Simulation summary

The neutral Co vacancy (site 4 of 4) in TiTaCo4Pt2 in Pmm2 (32-atom supercell) was studied in DFT-r2SCAN (remark: doubtful), where its DOS within ~0.4 eV of EF equals 0.484 states/eV per atom, its electron spin polarization in an energy window around EF equals -57.95 %, its M_tot per cell equals 9.944 μB and its largest atomic spin magnetic moment equals 1.676 μB.

the AuAg (001) surface in Pmma (5.0-Å-thick slab) was studied in DFT-HSE06, where its DOS within ~0.2 eV of EF equals 0.244 states/eV per atom.

Zr3VN4 in Pm-3m was studied in v2-sregTM (remark: not the ground state), where its DOS within ~0.4 eV of EF equals 0.382 states/eV per atom, its electron spin polarization in an energy window around EF equals 27.83 % and its largest atomic spin magnetic moment equals 1.984 μB.

Within DFT-PBEsol, MgCu2 in P6_3/mmc is found to have a DOS within ~0.4 eV of EF of 0.373 states/eV per atom.

Within DFT-PBEsol, the MgGa2Al2 (100) surface in I4/mmm (4.1-Å-thick slab) is found to have an E_vac − EF of 4.18 eV.

Within DFT-PBEsol, V2SnO6 in P-31m is found to have a DOS within ~0.4 eV of EF of 0.496 states/eV per atom, an electron spin polarization in an energy window around EF of 63.29 % and a largest atomic spin magnetic moment of 0.810 μB.

Co on the Ga site in L12 Fe3Ga (1 of 8 replaced) was studied in MACE-MPA-0 (machine-learned potential), where its substitutional energy equals 0.79 eV.

Sb2OS2 in C2/m was studied in DFT-r2SCAN, where its average distance from Sb to its 3 nearest neighbors equals 2.366 Å.

Within PET-OMAD-S (machine-learned potential), AgZnInS3 in P1 is found to have a volume per atom of 22.2 A^3/atom.

Within DFT-HSE06, the SrPdTe (110) surface in I4_1md (4.7-Å-thick slab) is found to have an EA of 3.07 eV.

The (100) surface of CaRh2GaGe in P4/nmm (8.3 Å film) was studied in DFT (LDA), where its E_vac − EF equals 4.23 eV.

Ta5Mn in Cmmm was studied in RPA@r²SCAN, where its E_f equals -0.01 eV per atom.

The (100) surface of Au3In4Sn2 in I-4m2 (4.6 Å film) was studied in HSEsol, where its E_vac − EF equals 4.21 eV.

Within Stillinger-Weber (force field), Hg3CdSe2Te2 in Cm is found to have a volume per atom of 30.8 A^3/atom.

Within DFT-PBEsol, the neutral Sc vacancy (site 2 of 2) in Sc6S5 in C2/m (33-atom supercell) is found to have a DOS within ~0.4 eV of EF of 0.456 states/eV per atom.

S substituting for Se in BeZn3Se4 in P-43m (1 in 16) was studied in DFT-r2SCAN, where its unit cell dimension a equals 5.522 Å, its average bond length at the dopant site (4 nearest neighbors) equals 2.304 Å and its relative change in mean atomic volume equals -0.953 %.

A two-dimensional crystal of tolbachite (copper(II) chloride) (3-layer) was studied in rev-vdW-DF2, where its energy of cleavage equals 0.22 J/m².

Within DFT-r2SCAN, Cd6SSe4Te in P1 is found to have a unit cell dimension a of 6.162 Å, a b-axis length of 7.538 Å and a unit cell dimension c of 8.713 Å.

MnFeNi2 in R3m was studied in MEAM (force field), where its bulk modulus B0 equals 168 GPa.

Within WC, Bi3SbAsSe2 in P-1 is found to have a DOS within ~0.4 eV of EF of 0.330 states/eV per atom.

Sr3TaN3 in Cmcm was studied in SG4, where its average electron effective mass equals 0.74 mₑ.

Within r²SCAN+D3(BJ), Ir3Zn in I4/mmm is found to have a volume per atom of 13.8 A^3/atom.

Ca2MgAsSb in Cmc2_1 was studied in DFT (LDA), where its calculated largest Eg near the Fermi energy equals 0.961 eV and its calculated energy separation between the highest filled and lowest empty states equals 0.961 eV.

Within TM, the BaAu3Si (100) surface in I4mm (7.0-Å-thick slab) (remark: doubtful: it includes the strain energy of another functional's geometry) is found to have a surface energy of 0.91 J/m².

The (010) surface of RbInP in C2/m (8.3 Å film) was studied in optB88-vdW, where its ionization energy equals 2.79 eV.

Within r²SCAN+D3(BJ), Sb on the Se site in Ta3WS6Se2 in Imm2 (1 of 4 replaced) is found to have a unit cell dimension a of 3.273 Å, a b-axis length of 25.14 Å, a unit cell dimension c of 5.747 Å, an average bond length at the dopant site (3 nearest neighbors) of 2.896 Å and a relative change in mean atomic volume of 0.838 %.

The neutral In vacancy (next to 2 As and 2 P) in In3GaPAs3 in P1 (32-atom supercell) was studied in DFT-HSE06, where its calculated largest Eg near the Fermi energy equals 0.764 eV and its calculated energy separation between the highest filled and lowest empty states equals 0.000 eV.

Within DFT-PBEsol, the neutral Fe vacancy (site 1 of 3) in Fe3Co in Cmmm (Co-rich case, periodic cell with 32 atoms) is found to have a formation energy E_f of 2.45 eV.

Within HSE12s+SOC, a thin film exposing the (11-20) face of CaZrP2 (thickness ≈ 9 Å, indices referred to the ordered cell, Ba substituted for the outermost Ca) (remark: doubtful: the gap is so narrow that the bands may be crossed or inverted) is found to have a calculated lowest direct bandgap of 0.080 eV.

the Fe6Ge2P (10-10) surface in P-62m (21.8-Å-thick slab) was studied in DFT-PBEsol, where its net magnetic moment μ equals 1.29 μB per atom.

Within r²SCAN+D3(BJ)-ATM, In8Te2Se3S3 in Cm is found to have an average electron effective mass of 0.14 mₑ.

Within DFT-HSE06, a neutral Zn-on-Te antisite (site 1 of 2) in Zn7S5Te2 in Cm (28-atom supercell) is found to have a calculated largest Eg near the Fermi energy of 0.954 eV and a calculated energy separation between the highest filled and lowest empty states of 0.954 eV.